DFT results

Crystal & Symmetry & Case & Functional & Remark & Result & experiment \\
\hline
L10 iron platinum & P4/mmm, tetragonal & strained +4.5% in shear between [110] and [001] & DFT (r2SCAN) & - & mean distance to the nearest neighbour 2.624 Å; shortest distance from Fe to its first shell of neighbours 2.624 Å; longest distance from Fe to its first shell of neighbours 2.745 Å & - \\
monoclinic Cd₄S₂SeTe & C2, monoclinic & - & DFT (r2SCAN) & - & formation energy -0.7 eV per atom & - \\
rhombohedral Mo₅Al₂C₃ & R3̄m, rhombohedral & - & DFT-PBEsol & - & density of states within about 0.2 eV of the Fermi level 0.662 states/eV per atom & - \\
AsS & F-43m & - & HSE06+D3(BJ) & - & calculated band gap 0.0 eV & AsS (realgar, P21/c): band gap 2.5 eV \\
rhombohedral TiPt & R3̄m, rhombohedral & - & SevenNet-l3i5 (machine-learned potential) & - & formation energy -0.7 eV per atom & - \\
tetragonal LiHfRh₄Zn₂ & P4/mmm, tetragonal & - & optB86b-vdW & - & density of states within about 0.2 eV of the Fermi level 0.520 states/eV per atom & - \\
monoclinic BaAl₂SnO₆ & P2₁/c, monoclinic & 2.5 GPa & HSE06@PBE & - & calculated band gap 4.9 eV & - \\
tetragonal Pt₅PbGe & P4/mmm, tetragonal & - & DFT (r2SCAN) & - & formation energy -0.3 eV per atom & - \\
Ni2CoIn2 & P3m1 & - & PET-OMat-S (machine-learned potential) & - & lowest optical phonon at the zone centre (negative if imaginary) 59.53 cm⁻¹ & - \\
tetragonal Mn₄Ni₅ & I4/mmm, tetragonal & +1.5% (001) biaxial strain & DFT-PBEsol & not the ground state & density of states within about 0.2 eV of the Fermi level 0.949 states/eV per atom; spin polarisation near the Fermi level 61.22 %; largest spin moment on one atom 2.866 μB; energy relative to the unstrained cell 3.706 meV/atom; mean in-plane stress, positive in tension 3.387 GPa & - \\
tetragonal V₇Rh & I4/mmm, tetragonal & -2% (001) biaxial strain & DFT (LDA) & doubtful: the average over energy may be far from the value at the Fermi level itself, and can even change the other way & density of states within about 0.2 eV of the Fermi level 0.853 states/eV per atom & - \\
monoclinic MnCo₂Pt₈ & C2/m, monoclinic & -1% (100) biaxial strain & DFT-PBEsol & - & volume 14 Å³ per atom & - \\
orthorhombic perovskite strontium zirconate & Pnma, orthorhombic & +3% (100) biaxial strain & DFT (r2SCAN) & - & energy relative to the unstrained cell 21.95 meV/atom; mean in-plane stress, positive in tension 8.010 GPa & - \\
monoclinic C₁₀H₉NO₂ & P2₁, monoclinic & 1 GPa & PET-OMAD-S+D3(BJ) (machine-learned potential) & without LO-TO splitting & highest zone-center phonon frequency 3123 cm⁻¹ & - \\
Sc3Pd2Hg & P4/mmm & - & HSE12s & - & density of states within about 0.2 eV of the Fermi level 0.563 states/eV per atom & - \\
C2H6P10S2 & P-1 & - & rVV10 & - & volume 16 Å³ per atom & - \\
tetragonal K₂SnH₅F & I4mm, tetragonal & - & SevenNet-0 (machine-learned potential) & - & shear modulus (Hill average) 7.89 GPa; Young's modulus (Hill average) 20.05 GPa; elastic constant C11 20.36 GPa; elastic constant C12 7.51 GPa; elastic constant C13 12.78 GPa; elastic constant C33 31.10 GPa & - \\
tetragonal WVPd₄ & P4/mmm, tetragonal & - & WC & - & calculated band gap 0.0 eV & - \\
BNH2 & P43212 & at 1.5 GPa & rVV10 & - & calculated band gap 4.5 eV & - \\
monoclinic Ti₂NbVO₈ & P2/m, monoclinic & +1% (001) biaxial strain & DFT (r2SCAN) & - & longest distance from V to its first shell of neighbours 2.006 Å; strain normal to the (001) plane -1.107 % & - \\
trigonal Ge₉C₇ & P3m1, trigonal & - & rev-vdW-DF2 & - & density of states within about 0.4 eV of the Fermi level 0.248 states/eV per atom & - \\
Ba6TiO8 & Fm-3m & - & DFT-PBEsol & - & volume 20 Å³ per atom & - \\
tetragonal Sn₂GeSiP₄ & I4̄, tetragonal & - & HSE12s & - & calculated band gap 0.0 eV & - \\
cubic Y₄P₃Bi & Pm3̄m, cubic & - & DFT-PBEsol & - & longitudinal speed of sound in a polycrystal 5.174 km/s; transverse speed of sound in a polycrystal 3.046 km/s; elastic Debye temperature 348.0 K & - \\
CoNiB2 & Pmc21 & - & mBEEF & doubtful: it includes the strain energy of another functional's geometry & formation energy -0.2 eV per atom & - \\
rhombohedral In₄Al₃P₅As₂ & R3m, rhombohedral & ε_[112̄0] = +2%, uniaxial & hybrid DFT (HSE06) & - & calculated smallest direct gap 1.639 eV; energy relative to the unstrained cell 3.063 meV/atom; uniaxial stress, positive in tension 2.038 GPa & - \\
tetragonal Hg₂GeSiAs₄ & I4̄2m, tetragonal & in the unit cell of Hg₂SnSiAs₄ & MVS & - & calculated band gap 0.0 eV & - \\
orthorhombic Ta₃FePd & Cmme, orthorhombic & - & DFT-PBEsol & - & calculated band gap 0.0 eV & - \\
CoNiAs & F-43m & - & DFT (r2SCAN) & - & density 8.268 g/cm³; mean distance to the nearest neighbour 2.324 Å; lattice constant a 5.368 Å; shortest distance from Ni to another atom 2.324 Å & - \\
tetragonal Ag₈Ni & I4/mmm, tetragonal & - & vdW-DF-cx & - & formation energy 0.1 eV per atom & - \\
trigonal barium tetragermanate (BaGe₄O₉) & P321, trigonal & +1.6% (112̄0) biaxial strain & DFT-PBEsol & - & energy relative to the unstrained cell 3.342 meV/atom; mean in-plane stress, positive in tension 2.521 GPa & - \\
monoclinic MgIn₂Se₂Te₂ & C2, monoclinic & - & DFT-PBEsol & - & volume 31 Å³ per atom & - \\